CdAsP [No. 33] by r²SCAN -> shear modulus of elasticity 26 GPa, Young's modulus E 68 GPa
SnAuTi₆ [No. 200] by r²SCAN -> net magnetic moment μ 0.00 μ_B/atom
LaNi4Pt [F-43m], (110) surface by r²SCAN (remark: on (110), O next to La and Ni, H to Ni and Pt) -> adsorption energy ΔE_ads of H₂O dissociated into neighboring fragments, calculated with r2SCAN -1.86 eV
Ta₂AgF₁₂ [No. 2], double counting: following, kelvin: 600 by r²SCAN+DMFT at 600 K, paramagnetic -> calculated paramagnetic-phase band gap from dynamical mean-field theory 4.9 eV, largest persistent on-site moment along one axis in the paramagnetic DMFT solution 0.92 Bohr magnetons, largest single-axis instantaneous local moment from dynamical mean-field theory 0.96 Bohr magnetons
CoV₁₅C₈ [No. 8] by r²SCAN -> formation energy per atom -0.49 eV/atom
Sc₂GeSe [No. 141] by r²SCAN -> bulk elastic modulus 82 GPa
Sn₅Rh₃Y₂ [No. 36] by r²SCAN+rVV10 -> shear modulus of elasticity 47 GPa, Young's modulus E 124 GPa
Pd₈Ta [No. 139], He interstitial (Heᵢ) by r²SCAN -> change in the cell's net magnetic moment due to a single helium interstitial 0.00 Bohr magnetons
h-Fe₃O₄(130) surface [No. 63] by the study of adsorption in HSE06 (starting from r²SCAN's structures) -> HSE06-calculated hydrogen adsorption energy ΔE_H -0.67 eV
LiCl [No. 186] by DD-RSH-CAM -> calculated E_g (DD-RSH-CAM) 9.95 eV; vs measured: LiCl (Fm-3m): band gap = 9.5 eV (approximate, exciton absorption not clearly separated, optical absorption)
GaTi₆Ge(0001) surface [No. 187], slab: large by learned potential, on a structure that it relaxed and DFT didn't -> MLIP adsorption energy of F (MLIP-relaxed structure, no DFT relaxation) -2.80 eV
MoBi₆O₁₂ [No. 148] by HSE -> formation energy per atom -1.29 eV/atom